Simulation summary

MS-B86bl predicts that In substituting for Sn in Ca6Sn2NS (Fm-3m) (1 in 8) has a mean density of states in a window of roughly ±0.4 eV centred on E$_{F}$ of 0.466 states/eV per atom.
DFT (r2SCAN) gives the Si$_{\mathrm{C}}$ defect in tetragonal TiTaC$_{2}$ (#141) (substitution level 1/16) a mean density of states in a window of roughly ±0.4 eV centred on E$_{F}$ of 0.283 states/eV per atom.
rMS-RPBEl predicts that the Y$_{\mathrm{Yb}}$ defect in MgZn2-type YbOs$_{2}$ (substitution level 1/12) has a mean density of states in a window of roughly ±0.4 eV centred on E$_{F}$ of 0.955 states/eV per atom.
DFT-PBEsol predicts that the Nb$_{\mathrm{Ti}}$ defect in cubic Ti$_{2}$Ir$_{6}$B (#225) (substitution level 1/8) has a mean density of states in a window of roughly ±0.4 eV centred on E$_{F}$ of 0.411 states/eV per atom.
OFR2 predicts that tetragonal NiSn$_{4}$ (#125) has a mean density of states in a window of roughly ±0.4 eV centred on E$_{F}$ of 0.441 states/eV per atom.
DFT (r2SCAN) predicts that the neutral Va$_{\mathrm{Ge}}$ defect (site 2 of 4) in monoclinic La$_{2}$RhPdGe$_{4}$ (#6) (supercell of 32 atoms) has a mean density of states in a window of roughly ±0.4 eV centred on E$_{F}$ of 0.474 states/eV per atom.
HISS predicts that the neutral Va$_{\mathrm{Ba}}$ defect in monoclinic Ba$_{2}$Zr$_{6}$O$_{13}$ (#12) (supercell of 42 atoms) has a mean density of states in a window of roughly ±0.4 eV centred on E$_{F}$ of 0.010 states/eV per atom.
hybrid DFT (HSE06) predicts that the neutral Ni$_{\mathrm{Co}}$ defect in cubic CoNiCuSi (#216) (supercell of 32 atoms) has a mean density of states in a window of roughly ±0.4 eV centred on E$_{F}$ of 0.306 states/eV per atom, a spin polarization P close to the Fermi level of -14.13 %, a net spin magnetisation per cell of 11.61 μ_B and a max. atomic spin moment m$_{s}$ of 1.782 μ_B.
DFT (r2SCAN) predicts that the O$_{\mathrm{S}}$ defect (next to 1 Mn and 2 Nb) in a sheet of NbMn$_{2}$S$_{6}$ (substitution level 1/18) has a mean density of states in a window of roughly ±0.4 eV centred on E$_{F}$ of 0.283 states/eV per atom, a spin polarization P close to the Fermi level of -34.96 % and a max. atomic spin moment m$_{s}$ of 2.970 μ_B.
rev-vdW-DF2 gives the neutral H$_{\mathrm{i}}$ defect in cubic PdCu$_{4}$In (#216) (supercell of 24 atoms) a mean density of states in a window of roughly ±0.4 eV centred on E$_{F}$ of 0.334 states/eV per atom.
DFT (r2SCAN) gives orthorhombic Sc$_{7}$Si$_{2}$Te$_{2}$ (#44) a mean density of states in a window of roughly ±0.4 eV centred on E$_{F}$ of 0.887 states/eV per atom.
DFT-PBEsol gives rhombohedral HfNb$_{3}$O$_{8}$ (#166) (remark: doubtful: the average over energy may be far from the value at the Fermi level itself, and can even change the other way) a mean density of states in a window of roughly ±0.4 eV centred on E$_{F}$ of 0.638 states/eV per atom.
GFN1-xTB (tight binding) gives the neutral Va$_{\mathrm{Ge}}$ defect (site 3 of 4) in monoclinic Ge$_{2}$Si$_{3}$C$_{2}$ (#8) (supercell of 42 atoms) a mean density of states in a window of roughly ±0.4 eV centred on E$_{F}$ of 0.225 states/eV per atom.
HSE03 gives the Si$_{\mathrm{Ga}}$ defect in trigonal In$_{2}$GaAs$_{2}$Sb (#164) (substitution level 1/4) a mean density of states in a window of roughly ±0.4 eV centred on E$_{F}$ of 0.397 states/eV per atom.
r2SCAN+rVV10 gives the Sc$_{\mathrm{Fe}}$ defect in L12 Fe$_{3}$Ge (substitution level 1/24) a mean density of states in a window of roughly ±0.4 eV centred on E$_{F}$ of 0.510 states/eV per atom, a spin polarization P close to the Fermi level of -7.44 %, a net spin magnetisation per cell of 58.95 μ_B and a max. atomic spin moment m$_{s}$ of 2.799 μ_B.
r2SCAN+rVV10 gives rhombohedral Ba$_{3}$Ti$_{4}$O$_{9}$ (#166) a mean density of states in a window of roughly ±0.4 eV centred on E$_{F}$ of 0.333 states/eV per atom, a spin polarization P close to the Fermi level of 54.94 % and a max. atomic spin moment m$_{s}$ of 0.702 μ_B.
r2SCAN+D4+SOC gives Cu3SbSe4 (I-42m) a mean density of states in a window of roughly ±0.4 eV centred on E$_{F}$ of 0.324 states/eV per atom.
DFT (r2SCAN) gives the neutral Va$_{\mathrm{Al}}$ defect in trigonal YbAl$_{2}$Si$_{2}$ (#164) (supercell of 30 atoms) (remark: doubtful: the average over energy may be far from the value at the Fermi level itself, and can even change the other way) a mean density of states in a window of roughly ±0.4 eV centred on E$_{F}$ of 2.576 states/eV per atom.
r2SCAN+SOC predicts that cubic WAl$_{12}$ (#204) has a mean density of states in a window of roughly ±0.4 eV centred on E$_{F}$ of 0.318 states/eV per atom.
DFT-PBEsol predicts that the Co$_{\mathrm{Fe}}$ defect (8-fold site) in hexagonal Fe$_{5}$Ge$_{3}$ (#193) (substitution level 1/20) has a mean density of states in a window of roughly ±0.4 eV centred on E$_{F}$ of 0.947 states/eV per atom, a spin polarization P close to the Fermi level of -56.43 %, a net spin magnetisation per cell of 33.12 μ_B and a max. atomic spin moment m$_{s}$ of 2.027 μ_B.
DFT (r2SCAN) gives the Ca$_{\mathrm{Ta}}$ defect in tetragonal Ta$_{4}$N$_{5}$ (#87) (doped with 25% calcium) a mean density of states in a window of roughly ±0.4 eV centred on E$_{F}$ of 0.219 states/eV per atom.
rMS-RPBEl predicts that Pt substituting for Ni in Nb3Ni (Pm-3n) (1 in 8) has a mean density of states in a window of roughly ±0.4 eV centred on E$_{F}$ of 1.112 states/eV per atom.
MS2 gives orthorhombic Sn$_{2}$CGe (#26) a mean density of states in a window of roughly ±0.4 eV centred on E$_{F}$ of 0.101 states/eV per atom.
DFT (r2SCAN) predicts that tetragonal Zr$_{2}$PdZn$_{2}$ (#127) has a mean density of states in a window of roughly ±0.4 eV centred on E$_{F}$ of 0.714 states/eV per atom.
hybrid DFT (HSE06) predicts that tetragonal WPt$_{9}$In$_{2}$ (#123) has a mean density of states in a window of roughly ±0.4 eV centred on E$_{F}$ of 0.347 states/eV per atom.
hybrid DFT (HSE06) predicts that the Fe$_{\mathrm{Cu}}$ defect in orthorhombic PtAgCuAl$_{3}$ (#25) (substitution level 1/4) has a mean density of states in a window of roughly ±0.4 eV centred on E$_{F}$ of 0.347 states/eV per atom, a spin polarization P close to the Fermi level of -0.95 %, a net spin magnetisation per cell of 2.062 μ_B and a max. atomic spin moment m$_{s}$ of 2.614 μ_B.
HSE12 gives hexagonal HfZr$_{5}$N$_{6}$ (#187) a mean density of states in a window of roughly ±0.4 eV centred on E$_{F}$ of 0.171 states/eV per atom.
DFT (r2SCAN) predicts that the Mn$_{\mathrm{W}}$ defect (site 1 of 2) in tetragonal MgW$_{4}$Ir$_{5}$ (#123) (substitution level 1/16) has a mean density of states in a window of roughly ±0.4 eV centred on E$_{F}$ of 0.551 states/eV per atom, a spin polarization P close to the Fermi level of -0.61 % and a max. atomic spin moment m$_{s}$ of 3.075 μ_B.
DFT-PBEsol predicts that the neutral Va$_{\mathrm{Sb}}$ defect (next to 2 Al, 2 Ga and 4 Sb) in triclinic ordered Ga$_{1.5}$Al$_{0.5}$NSb (#1) (supercell of 32 atoms) has a mean density of states in a window of roughly ±0.4 eV centred on E$_{F}$ of 0.210 states/eV per atom.
hybrid DFT (HSE06) predicts that the neutral Ge$_{\mathrm{Ni}}$ defect (5-fold site) in tetragonal La$_{2}$Ni$_{3}$IrGe$_{4}$ (#99) (supercell of 30 atoms) has a mean density of states in a window of roughly ±0.4 eV centred on E$_{F}$ of 0.443 states/eV per atom.
rev-vdW-DF2 gives the neutral Ge$_{\mathrm{Si}}$ defect (next to 3 Ge, 3 Mo, 2 Si and 2 W) in orthorhombic ordered W$_{0.5}$Mo$_{0.5}$GeSi (#38) (supercell of 36 atoms) a mean density of states in a window of roughly ±0.4 eV centred on E$_{F}$ of 0.192 states/eV per atom.
HSEsol gives C substituting for N in HfMoN (P3m1) (1 in 9) a mean density of states in a window of roughly ±0.4 eV centred on E$_{F}$ of 0.275 states/eV per atom.